AlN(10-10) surface without adsorbates, recoil ejection of N from the surface, outermost N atom with 3 N-Al bonds to the surface, 11.28 eV recoil along the outward surface normal, 0.93 nm² cell, 0 K, single trajectory by r²SCAN molecular dynamics → normal kinetic energy of the N atom at 4.4 fs 9.94 eV, normal kinetic energy of the N atom at 9.35 fs 6.86 eV, normal kinetic energy of the N atom at 14.42 fs 4.14 eV, normal kinetic energy of the N atom at 21.83 fs 3.19 eV, normal kinetic energy of the N atom at 30.13 fs 2.39 eV, normal kinetic energy of the N atom at 39.3 fs 1.80 eV